Calculated properties

At the HSE06 hybrid DFT level, Sr₃BeO₄ in No. 167 shows a computed direct band gap of 4.84 eV and a computed band gap including spin-orbit coupling of 4.82 eV.
According to r2SCAN meta-GGA, Ba4Lu2ScHO7I2 in I4mm has a net spin moment of 0.00 Bohr magnetons per atom.
According to r2SCAN+rVV10, against HSE06's band edges, lithium incorporated on the beryllium sublattice (Li_Be) in Zn₂Be₂SeS₃ in No. 4 has an acceptor ionization energy of 0.39 eV and a deepest defect level measured from the nearest band edge of 0.39 eV.
According to r2SCAN meta-GGA, ScHf₃C₄ in No. 166 has a formation energy from the elements of -0.91 eV atom⁻¹.
At the r2SCAN meta-GGA level, the (010) surface of HfTaGaB₃ in No. 63 shows an E_vac − EF of 3.79 eV.
At the r2SCAN meta-GGA level, the (20-21) surface of La₂CuAl₃ in No. 191 shows an E_vac − EF of 3.39 eV.
According to r2SCAN meta-GGA, the (01-11) surface of Co₂Ge₃ in No. 164 has a surface energy γ of 0.79 J/m^2.
According to r2SCAN meta-GGA, an interstitial helium atom (Heᵢ) in Sc₄Zr₂Nb₄GeC₈ in No. 10 (remark: in a cell of 38 atoms) has an E_bind (single He interstitial) of -0.65 eV and a relaxation volume Ω_rel of an interstitial helium atom of 3.6 Å^3.
At the r2SCAN meta-GGA level, LaV₃O₉ in No. 176 shows a formation energy from the elements of -2.75 eV atom⁻¹.
At the r2SCAN+rVV10 level, the (20-1) surface of GdIn₆GaSe₂₀ in No. 1 shows a surface energy γ of 0.16 J/m^2.
According to r2SCAN meta-GGA, strontium bromide iodide (SrIBr) in No. 164 has a formation energy from the elements of -2.16 eV atom⁻¹.
At the r2SCAN meta-GGA level, the (331) surface of C in Fd-3m shows a surface energy γ of 5.20 J/m^2. In experiments on C (diamond, Fd-3m), the surface energy is 5 J/m² (freshly cleaved, rounded value).
According to r2SCAN+U, GdMg₃Mo₆O₁₅N in No. 156 (remark: the magnetic order is undecided) has a net spin moment of 0.00 Bohr magnetons per atom.
According to r2SCAN+rVV10, TlGeAsO6 in P2/m has a crystal density of 7.52 g/cm^3, a signed distance to the hull of all other phases (positive above) of 6 meV atom⁻¹ and an E_coh per atom of 4.36 eV atom⁻¹.
At the r2SCAN meta-GGA level, Nb₁₄CrB₃₀ in No. 191 shows a net spin moment of 0.07 Bohr magnetons per atom.
At the r2SCAN+U level, Li15CuNi4(PO4)8 in P1 shows a computed band gap Eg of 2.00 eV.
At the r2SCAN meta-GGA level, A15 niobium-germanium shows a formation energy from the elements of -0.33 eV atom⁻¹.
At the the study of a defect in HSE06 (with r2SCAN's lattice and size correction) level, fluorine incorporated on the oxygen sublattice (F_O) in high-pressure clinoenstatite (magnesium metasilicate) shows a HSE06 donor transition level of the dopant below the conduction-band minimum of 1.26 eV, an EA − E_VBM of the defect (HSE06) of 5.39 eV and a distance of the deepest charge transition level from the closer band edge, calculated with HSE06 of 1.26 eV.
At the r2SCAN+U level, KCu₃Ni₃Sc(P₂O₇)₄ in No. 3 (remark: the magnetic order is undecided) shows a highest magnetic moment on any atom of 1.74 μ_B, a magnetisation μ0M of 0.02 T and a magnetic energy difference ΔE = E_other − EFM (lowest-energy other order) of -5 meV per magnetic atom.
At the r2SCAN meta-GGA level, LiCaYMg₃N₄ in No. 7 shows a crystal density of 3.50 g/cm^3 and an E_coh per atom of 4.29 eV atom⁻¹.
At the the study of adsorption in HSE06+D4 (starting from r2SCAN's structures) level, the (10-12) surface of Zr₃CN₂ in No. 164 shows a HSE06+D4 adsorption energy of hydrogen of -0.15 eV, a HSE06+D4 adsorption energy of chlorine of -2.36 eV and a HSE06+D4 adsorption energy difference (H minus Cl) of 2.21 eV.
At the r2SCAN meta-GGA level, Cs₃Ta₂As₄O₁₂Cl in No. 12 shows a formation energy from the elements of -2.08 eV atom⁻¹.
At the r2SCAN meta-GGA level, NaAl₇O₂N₆ in No. 10 shows a formation energy from the elements of -1.88 eV atom⁻¹.
At the DD-r2SCANH with spin-orbit coupling level, ordered Mg₀.₇₅Cd₀.₂₅Se in No. 215 shows a computed band gap Eg of 3.69 eV.
At the r2SCAN meta-GGA level, LiAlSn₂(BO₃)₄ in No. 148 shows a shear modulus G of 76 GPa and a modulus of elasticity of 191 GPa.
According to r2SCAN meta-GGA, the (111) surface of Ca10(CO3)(PO4)6 in P1 (remark: may be polar) has a surface energy γ of 0.92 J/m^2.
At the r2SCAN+rVV10 level, CsAg2VSeS3 in P1 shows a formation energy from the elements of -0.75 eV atom⁻¹.
According to the study of doping limits (r2SCAN, against HSE06's band edges), strontium zinc oxide (SrZnO₂) in No. 62 has a depth of the n-type pinning level below the bottom of the conduction band of 0.13 eV.
At the r2SCAN meta-GGA level, GaTiW₃Si₈N₁₆ in No. 187 shows a net spin moment of 0.00 Bohr magnetons per atom.
According to r2SCAN meta-GGA, the (010) surface of TiSi₃₉C₄₀ in No. 6 has a surface energy γ of 2.90 J/m^2.
At the r2SCAN+rVV10 level, the (100) surface of Cs₂(N₃)I in No. 139 shows a surface energy γ of 0.21 J/m^2.
At the r2SCANh level, SrHfN₂ in No. 129 shows a net spin moment of 0.00 Bohr magnetons per atom.